Computed values

Within r2SCAN, Pb replacing Si (next to 4 Mn and 1 Si) in Fe1 Mn1 Si4 [P4/mmm, no. 123] (1 out of 36) (remark: doubtful) is found to have a total magnetization of the cell of 9.292 μB. Mo replacing Sn in 4H-SnS2 (1 out of 8) was studied in r2SCAN, where its total magnetization of the cell equals 2 μB and its largest atomic spin magnetic moment equals 1.367 μB. Within r2SCAN+D3(BJ), H substituting for O (site 1 of 6) in TaNbO5 [C2] (1 in 20) is found to have a total magnetization of the cell of 0.998 μB. Within SOGGA, Sn replacing As (site 1 of 2) in As2 In7 N2 P3 [Cm, no. 8] (x_Sn = 25%) (remark: doubtful) is found to have a total magnetization of the cell of 0.303 μB and a largest atomic spin magnetic moment of 0.059 μB. Sb replacing Se (next to 4 La and 1 Se) in La1 Se2 [C2/m, no. 12] (1 out of 16) was studied in PBEsol (remark: doubtful), where its total magnetization of the cell equals 0.410 μB and its largest atomic spin magnetic moment equals 0.088 μB. C substituting for N (next to 3 Ga and 1 Mg) in MgGa2SnN4 [Pm] (1 in 16) was studied in PBEsol, where its total magnetization of the cell equals 1 μB and its largest atomic spin magnetic moment equals 0.450 μB. Se replacing S (site 2 of 4) in Mo1 S2 Ta1 Te2 [P3m1, no. 156] (1 out of 12) was studied in HISS, where its total magnetization of the cell equals 5.888 μB and its largest atomic spin magnetic moment equals 0.518 μB. Within PBEsol, a neutral Ga vacancy defect (site 7 of 8) in ordered GaP0.125As0.5Sb0.375 [R3m, no. 160] (48-site supercell) (remark: doubtful) is found to have a total magnetization of the cell of 0.070 μB and a largest atomic spin magnetic moment of 0.009 μB.